First-principles data

Task: estimate the GGA-PBE result for LiNbS3 in R3c (+1.5% biaxial strain in the (0001) plane, other dimensions held).
Answer: hole mass (harmonic mean over directions) 0.833 m_e, energy relative to the unstrained cell 2.456 meV/atom and mean in-plane stress, positive in tension 1.587 GPa

Task: estimate the r²SCAN+rVV10 result for defect chalcopyrite Al2CdTe4 in I-4, no. 82 (biaxially strained by +3% in the (001) plane).
Answer: hole mass (harmonic mean over directions) 0.332 m_e

Task: estimate the GGA-PBE result for TiSi2O6 in C2, no. 5 (biaxially strained by +1% in the (100) plane).
Answer: hole mass (harmonic mean over directions) 3.024 m_e, energy relative to the unstrained cell 0.486 meV/atom and mean in-plane stress, positive in tension 0.552 GPa

Task: estimate the GGA-PBEsol result for a freestanding sheet of TiHfS6 (+1% in-plane biaxial strain).
Answer: hole mass (harmonic mean over directions) 0.496 m_e, energy relative to the unstrained cell 1.415 meV/atom and mean in-plane stress, positive in tension 1.301 N/m

Task: estimate the rev-vdW-DF2 result for ZnSn7Se8 in Cm, no. 8 (remark: doubtful).
Answer: hole mass (harmonic mean over directions) 0.184 m_e

Task: estimate the GGA-PBE result for SiO2 in Imma, no. 74 (+1.6% biaxial strain parallel to (100), zero out-of-plane strain) (remark: doubtful).
Answer: hole mass (harmonic mean over directions) 2.043 m_e

Q: What does DFT-LDA give for GeSi2 in C2/m, no. 12 (uniaxial [100] strain of +3%) (remark: doubtful: the gap is so narrow that the bands may be inverted)?
A: The hole mass (harmonic mean over directions) is 0.194 m_e.

Q: What does GGA-PBE give for Ruddlesden–Popper Sr3Ti2O7 in I4/mmm (-2.4% uniaxial strain along [110], other dimensions held)?
A: The hole mass (harmonic mean over directions) is 1.416 m_e, the energy relative to the unstrained cell is 6.815 meV/atom and the uniaxial stress, positive in tension is -6.705 GPa.

Q: What does rev-vdW-DF2 give for NbBiPb2O6 in Pmm2, no. 25 (remark: doubtful)?
A: The hole mass (harmonic mean over directions) is 1.470 m_e.

Task: estimate the GGA-PBEsol result for In2Sc2YN5 in R-3m, no. 166.
Answer: hole mass (harmonic mean over directions) 0.412 m_e

Task: estimate the vdW-DF-C09 result for a freestanding sheet of InSe (remark: doubtful).
Answer: hole mass (harmonic mean over directions) 4.367 m_e

Task: estimate the r²SCAN+rVV10 result for Ti3CaBa2O9 in P-3m1, no. 164.
Answer: hole mass (harmonic mean over directions) 1.168 m_e

Q: What does vdW-DF-C09 give for SnGeN2 in Ima2 (-1.5% biaxial strain in the (001) plane)?
A: The hole mass (harmonic mean over directions) is 0.541 m_e, the energy relative to the unstrained cell is 4.708 meV/atom and the mean in-plane stress, positive in tension is -3.627 GPa.

Q: What does r²SCAN give for LaLuAl2O6 in P-3m1 (at 6 GPa)?
A: The hole mass (harmonic mean over directions) is 2.079 m_e.

Q: What does WC give for Pb2SnTiO6 in Pm?
A: The hole mass (harmonic mean over directions) is 0.590 m_e.

Task: estimate the GGA-PBE result for ZrAl2SrO6 in R32, no. 155 (remark: doubtful).
Answer: hole mass (harmonic mean over directions) 1.983 m_e

Task: estimate the r²SCAN result for Zr2BiKO6 in Fm-3m, no. 225 (remark: doubtful).
Answer: hole mass (harmonic mean over directions) 1.605 m_e

Task: estimate the PBEsol+U result for VTaO5 in Pmn21, no. 31.
Answer: hole mass (harmonic mean over directions) 2.237 m_e

Task: estimate the GGA-PBEsol result for ScYAl2O6 in P-3m1 (-0.8% biaxial strain in the (11-20) plane).
Answer: hole mass (harmonic mean over directions) 1.134 m_e, energy relative to the unstrained cell 1.385 meV/atom and mean in-plane stress, positive in tension -2.409 GPa

Task: estimate the GGA-PBEsol result for a sheet of CdSn3O4.
Answer: hole mass (harmonic mean over directions) 3.804 m_e

Q: What does r²SCAN+D3(BJ)-ATM give for TiSiC2 in R3m (+1.6% uniaxial strain along [0001]) (remark: doubtful)?
A: The hole mass (harmonic mean over directions) is 1.394 m_e.

Q: What does optB88-vdW give for Mo2W2Te5SSe2 in Cm, no. 8?
A: The hole mass (harmonic mean over directions) is 1.346 m_e.

Task: estimate the PBE+D3(BJ) result for MoWSe3Te in P3m1, no. 156 (uniaxial strain ∥ [0001]: -2.4%, transverse dimensions constant).
Answer: hole mass (harmonic mean over directions) 0.888 m_e, energy relative to the unstrained cell 3.182 meV/atom and uniaxial stress, positive in tension -2.059 GPa

Task: estimate the r²SCAN result for Hf2Pb3S7 in I4/mmm, no. 139.
Answer: hole mass (harmonic mean over directions) 0.872 m_e